Formula, System, Functional, Remark, Result
adsorbed ruthenium cluster of 3 atoms on graphene, unreacted with the surface, r2SCAN+rVV10, this method missed its lab check; the flat form isn't level, energy of the heaped or upright form less the flat-lying form -0.27 eV
"silanol-terminated SiO2 (α-cristobalite, (101) face) with 4.9 single ≡Si–OH sites per nm²", "surface O atom (bonded to H and Si, and to In of the adsorbate; donating an H bond to O; 0.1 Å below the adsorbate-free surface's top heavy atom) beside intact adsorbed InCl3, coverage 0.61 per nm²", r2SCAN ΔSCF on r2SCAN+rVV10 geometries, "its lab check passed, but had no case like this", "core-level O 1s binding energy (from the vacuum level of the adsorbate-free surface, calibrated to one measured line) 539.44 eV; core-level O 1s binding-energy shift (relative to the substrate's own line) 1.47 eV; initial-state part of the O 1s shift (relative to the substrate's own line) 1.45 eV; final-state (screening) part of the O 1s shift (relative to the substrate's own line) 0.02 eV"
2H-MoSe2 (P63/mmc) with Nb on 2% of the Mo sites (3.2×10²⁰ cm⁻³), "bulk layered crystal, periodic array of neutral dopants, at the undoped r2SCAN+rVV10 lattice", r2SCAN on r2SCAN+rVV10 geometries, the same calculation in HSE06 missed its lab check, change from spin-orbit coupling in the optical effective mass (undoped host with as many holes in rigid bands) -1 %
gaseous Mo(CF3)F5⁺, "doublet, rearranged, cation of: pentafluoro(trifluoromethyl)molybdenum", ωB97X-D3(BJ), -, Hirshfeld charge on the Mo atom 1.21 e; Hirshfeld spin population on the Mo atom 0.78